[r2SCAN+rVV10] borophosphosilicate glass with three B and two P to 14 Si (modelled as Si28B6P4O75), reaction B-O + H2S → B-SH + H-O of one molecule with one B-O bond, at one 1.37 Å bond picked for a low transition state, with the attacked B bonded to 3 O, and the leaving O to 1 B and 1 Si at an angle of 118° to the bond, at the transition state (remark: the glass is a bond-switching model; the attacked bond doesn't fully break; a higher saddle may lie on the way): net Bader charge of the boron atom under attack = 2.26 e, QTAIM charge of the leaving O atom = -1.51 e, Bader charge of the molecule-derived S = -0.42 e, Bader charge q(H) of the transferred atom = 0.51 e
[r2SCAN+rVV10] borosilicate glass (BSG) with 4 B atoms per 15 Si atoms (Si30B8O72 cell), reaction B-O + HCl → B-Cl + H-O of one molecule with one B-O bond, reacting bond B–O, d = 1.37 Å, one site picked for a low TS, attacked B: 3 O neighbours, leaving O: 1 B, 1 Si neighbours at 130° to the bond, initial state with the molecule next to it (remark: the glass is a bond-switching model): net Bader charge of the boron atom under attack = 2.44 e, QTAIM charge of the leaving O atom = -1.63 e, Bader charge of the molecule-derived Cl = -0.35 e, Bader charge q(H) of the transferred atom = 0.34 e